Formula  Space group  Case  experiment  Method  Remark  Result
ordered In0.25Al0.75As0.25Sb0.75  Pmm2  at the lattice parameters of InAl3PSb3  -  MACE-MPA-0 (machine-learned potential)  -  G_VRH 23.65 GPa; Young's modulus E in the Hill approximation 62.98 GPa; Poisson's ratio (Voigt–Reuss–Hill average) 0.331; aggregate compressional wave velocity VP 4.500 km/s; polycrystalline shear wave velocity 2.260 km/s; Debye temperature ΘD from the average sound velocity 247.0 K
ordered In1.25Ga0.75NAs  R3m  -  -  PET-MAD-S 1.6 (machine-learned potential)  -  G_VRH 35.72 GPa; Young's modulus E in the Hill approximation 94.21 GPa; elastic stiffness constant C11 131.8 GPa; elastic stiffness constant C12 62.76 GPa; elastic stiffness constant C13 53.92 GPa; elastic stiffness constant C33 179.8 GPa
Cl4 K2 Rb1 Tl1  P2/m  -  -  DFT (PBEsol)  -  G_VRH 9.05 GPa; Young's modulus E in the Hill approximation 23.46 GPa; optical transition energy (median) 8.470 eV; Poisson's ratio (Voigt–Reuss–Hill average) 0.297; aggregate compressional wave velocity VP 3.070 km/s
ordered TiSe0.75S0.25  C2  at the lattice parameters of Zr4Se3S  -  r2SCAN meta-GGA  -  G_VRH 51.46 GPa; Young's modulus E in the Hill approximation 117.2 GPa; Poisson's ratio (Voigt–Reuss–Hill average) 0.139; aggregate compressional wave velocity VP 5.016 km/s; polycrystalline shear wave velocity 3.248 km/s; Debye temperature ΘD from the average sound velocity 393.6 K
Mg2Si2SbPAs2  C2  -  -  PET-OMAD-S (machine-learned potential)  -  G_VRH 25.44 GPa; Young's modulus E in the Hill approximation 66.71 GPa; Poisson's ratio (Voigt–Reuss–Hill average) 0.311; aggregate compressional wave velocity VP 5.137 km/s; polycrystalline shear wave velocity 2.690 km/s; Debye temperature ΘD from the average sound velocity 310.3 K
Pt2 S4 Te2 W1  C2/m  -  -  PET-OMat-S (machine-learned potential)  -  G_VRH 18.14 GPa; Young's modulus E in the Hill approximation 43.71 GPa; Poisson's ratio (Voigt–Reuss–Hill average) 0.205; aggregate compressional wave velocity VP 2.584 km/s; polycrystalline shear wave velocity 1.574 km/s; Debye temperature ΘD from the average sound velocity 179.1 K
Cu2 Ge1 Hg1 S2 Se1 Te1  Cm  -  -  r2SCAN meta-GGA  -  G_VRH 24.16 GPa; Young's modulus E in the Hill approximation 64.32 GPa; Poisson's ratio (Voigt–Reuss–Hill average) 0.331; aggregate compressional wave velocity VP 3.958 km/s; polycrystalline shear wave velocity 1.989 km/s
Ge1 Sb1 Sn1  P-3m1  -  -  PET-MAD-S 1.6 (machine-learned potential)  -  G_VRH 6.20 GPa; Young's modulus E in the Hill approximation 16.81 GPa; elastic stiffness constant C11 52.72 GPa; elastic stiffness constant C12 14.52 GPa; elastic stiffness constant C13 6.12 GPa; elastic stiffness constant C33 26.61 GPa
WSn2  Fddd  -  -  r2SCAN meta-GGA  -  G_VRH 80.00 GPa; Young's modulus E in the Hill approximation 200.8 GPa; Poisson's ratio (Voigt–Reuss–Hill average) 0.255; aggregate compressional wave velocity VP 4.666 km/s; polycrystalline shear wave velocity 2.677 km/s; Debye temperature ΘD from the average sound velocity 321.5 K
Ge1 Hf1 Nb2 Si2 Ti3  Amm2  -  -  PET-MAD-S 1.6 (machine-learned potential)  -  G_VRH 83.26 GPa; Young's modulus E in the Hill approximation 211.4 GPa; Poisson's ratio (Voigt–Reuss–Hill average) 0.269; aggregate compressional wave velocity VP 6.078 km/s; polycrystalline shear wave velocity 3.414 km/s; Debye temperature ΘD from the average sound velocity 444.8 K
Ca1 Mg1 Sb2  I4/mmm  -  -  PET-OMAD-S (machine-learned potential)  -  G_VRH 29.22 GPa; Young's modulus E in the Hill approximation 69.41 GPa; elastic stiffness constant C11 89.89 GPa; elastic stiffness constant C12 27.77 GPa; elastic stiffness constant C13 13.47 GPa; elastic stiffness constant C33 56.97 GPa
Au1 Cu5 Pt4  P4/mmm  -  -  PET-OMat-S (machine-learned potential)  -  G_VRH 52.16 GPa; Young's modulus E in the Hill approximation 142.4 GPa; elastic stiffness constant C11 269.8 GPa; elastic stiffness constant C12 116.8 GPa; elastic stiffness constant C13 158.6 GPa; elastic stiffness constant C33 188.4 GPa
Ba1 O6 Pt1 Ru1  P-31c  -  -  SevenNet-l3i5 (machine-learned potential)  -  G_VRH 31.72 GPa; Young's modulus E in the Hill approximation 84.60 GPa; highest phonon frequency at q = 0 for the cell used in the calculation 598.2 cm-1; configurational energy (P312 ordering taken as zero) -0.166 meV atom⁻¹; Poisson's ratio (Voigt–Reuss–Hill average) 0.334; aggregate compressional wave velocity VP 4.489 km/s
Al5 Co1 Ir1 Ta1  Pmm2  -  -  MACE-MPA-0 (machine-learned potential)  -  G_VRH 64.55 GPa; Young's modulus E in the Hill approximation 171.0 GPa; Poisson's ratio (Voigt–Reuss–Hill average) 0.324; aggregate compressional wave velocity VP 5.494 km/s; polycrystalline shear wave velocity 2.802 km/s; Debye temperature ΘD from the average sound velocity 385.0 K
InSnO3  P-31m  -  -  SevenNet-l3i5 (machine-learned potential)  -  G_VRH 22.04 GPa; Young's modulus E in the Hill approximation 59.78 GPa; elastic stiffness constant C11 137.5 GPa; elastic stiffness constant C12 56.67 GPa; elastic stiffness constant C13 41.02 GPa; elastic stiffness constant C33 89.70 GPa
Mg1 O3 Zn2  P3m1  -  -  DFT (PBEsol)  -  G_VRH 42.39 GPa; Young's modulus E in the Hill approximation 115.2 GPa; elastic stiffness constant C11 199.8 GPa; elastic stiffness constant C12 115.8 GPa; elastic stiffness constant C13 101.0 GPa
Co5 Mo4 V1  P4/mmm  -  -  MACE-MPA-0 (machine-learned potential)  -  G_VRH 81.73 GPa; Young's modulus E in the Hill approximation 219.3 GPa; elastic stiffness constant C11 362.6 GPa; elastic stiffness constant C12 125.2 GPa; elastic stiffness constant C13 182.1 GPa; elastic stiffness constant C33 387.6 GPa
Al2 Hg1 O4  P-42m  -  -  DFT (PBEsol)  -  G_VRH 34.31 GPa; Young's modulus E in the Hill approximation 92.88 GPa; elastic stiffness constant C11 131.0 GPa; elastic stiffness constant C12 104.6 GPa; elastic stiffness constant C13 79.10 GPa
Ga1 Sb1  Pa-3  -  Ga1 Sb1 (phase not stated): shear modulus 34.2 GPa (isotropic average); Ga1 Sb1 (sphalerite, F-43m): Poisson's ratio 0.3; Ga1 Sb1 (zincblende, F-43m): Young's modulus 88 GPa (isotropic polycrystal average)  PET-OMAD-S (machine-learned potential)  -  G_VRH 25.05 GPa; Young's modulus E in the Hill approximation 63.79 GPa; elastic stiffness constant C11 80.10 GPa; elastic stiffness constant C12 30.32 GPa; elastic stiffness constant C44 25.16 GPa; Poisson's ratio (Voigt–Reuss–Hill average) 0.273
Ga2 Pt2 Sc1 Sr1  P-3m1  -  -  SevenNet-l3i5 (machine-learned potential)  -  G_VRH 14.78 GPa; Young's modulus E in the Hill approximation 41.85 GPa; elastic stiffness constant C11 130.6 GPa; elastic stiffness constant C12 108.0 GPa; elastic stiffness constant C13 55.86 GPa; elastic stiffness constant C33 89.42 GPa
Al1 As3 Ga4 N2  Imm2  -  -  r2SCAN meta-GGA  -  G_VRH 60.56 GPa; Young's modulus E in the Hill approximation 152.4 GPa; Poisson's ratio (Voigt–Reuss–Hill average) 0.258; calculated Vickers hardness (empirical relation) 9.145 GPa; aggregate compressional wave velocity VP 5.886 km/s
Ag6 In1 Sn1  P-6m2  -  -  PET-OMAD-S (machine-learned potential)  -  G_VRH 28.79 GPa; Young's modulus E in the Hill approximation 78.20 GPa; elastic stiffness constant C11 126.5 GPa; elastic stiffness constant C12 74.62 GPa; elastic stiffness constant C13 71.22 GPa; elastic stiffness constant C33 138.6 GPa
β-cristobalite-type GeO2  I-42d  -  GeO2 (amorphous): Young's modulus 43 GPa; GeO2 (tetragonal, P42/mnm): shear modulus 150 GPa  GAM  -  G_VRH 20.49 GPa; Young's modulus E in the Hill approximation 50.37 GPa; elastic stiffness constant C11 65.10 GPa; elastic stiffness constant C12 -3.54 GPa; elastic stiffness constant C13 26.47 GPa
Cs1 K1 S1  Pnma  at the lattice parameters of RbKS  -  PET-OMat-S+D3(BJ) (machine-learned potential)  -  G_VRH 10.36 GPa; Young's modulus E in the Hill approximation 27.52 GPa; Poisson's ratio (Voigt–Reuss–Hill average) 0.328; aggregate compressional wave velocity VP 3.365 km/s; polycrystalline shear wave velocity 1.704 km/s; Debye temperature ΘD from the average sound velocity 179.8 K
Au1 Pb1 Sc1 Se3  P21/m  -  -  PET-OMAD-S (machine-learned potential)  doubtful: it relaxed to a cell whose proportions differ from the given one's by over 8%  G_VRH 20.25 GPa; Young's modulus E in the Hill approximation 52.26 GPa; Poisson's ratio (Voigt–Reuss–Hill average) 0.290; aggregate compressional wave velocity VP 2.905 km/s; polycrystalline shear wave velocity 1.580 km/s; Debye temperature ΘD from the average sound velocity 183.4 K
ZnInAlTe4  I-4  -  -  PET-OMAD-S (machine-learned potential)  -  G_VRH 17.57 GPa; Young's modulus E in the Hill approximation 43.88 GPa; elastic stiffness constant C11 43.66 GPa; elastic stiffness constant C12 17.77 GPa; elastic stiffness constant C13 23.75 GPa; elastic stiffness constant C33 45.06 GPa
FeCoSi  P63/mmc  -  -  MACE-MPA-0 (machine-learned potential)  -  G_VRH 68.90 GPa; Young's modulus E in the Hill approximation 186.9 GPa; elastic stiffness constant C11 359.6 GPa; elastic stiffness constant C12 212.2 GPa; elastic stiffness constant C13 123.0 GPa; elastic stiffness constant C33 331.8 GPa
Ga4 Ir1 Rh1  P4/mmm  -  -  PET-OMAD-S (machine-learned potential)  -  G_VRH 25.03 GPa; Young's modulus E in the Hill approximation 70.40 GPa; elastic stiffness constant C11 163.8 GPa; elastic stiffness constant C12 101.7 GPa; elastic stiffness constant C13 109.0 GPa; elastic stiffness constant C33 159.6 GPa
Ba4Zn6AlTlSn8  I-42m  -  -  PET-OMat-S (machine-learned potential)  -  G_VRH 17.37 GPa; Young's modulus E in the Hill approximation 45.57 GPa; elastic stiffness constant C11 62.93 GPa; elastic stiffness constant C12 26.65 GPa; elastic stiffness constant C13 30.56 GPa; elastic stiffness constant C33 62.00 GPa
Hg2Cd2SeTe3  P3m1  -  -  MACE-MPA-0 (machine-learned potential)  -  G_VRH 12.18 GPa; Young's modulus E in the Hill approximation 32.72 GPa; elastic stiffness constant C11 53.61 GPa; elastic stiffness constant C12 31.25 GPa; elastic stiffness constant C13 21.09 GPa; elastic stiffness constant C33 58.27 GPa
Ge1 Ta2  I4/mmm  at the lattice parameters of Ta2Sn  -  PET-OMat-S (machine-learned potential)  -  G_VRH 58.15 GPa; Young's modulus E in the Hill approximation 148.6 GPa; elastic stiffness constant C11 187.9 GPa; elastic stiffness constant C12 93.90 GPa; elastic stiffness constant C13 59.55 GPa; elastic stiffness constant C33 200.7 GPa
ordered CdS0.25Se0.5Te0.25  P-4m2  -  -  MACE-MPA-0+D3(BJ) (machine-learned potential)  -  G_VRH 12.29 GPa; Young's modulus E in the Hill approximation 33.87 GPa; elastic stiffness constant C11 67.28 GPa; elastic stiffness constant C12 29.63 GPa; elastic stiffness constant C13 42.08 GPa; elastic stiffness constant C33 53.32 GPa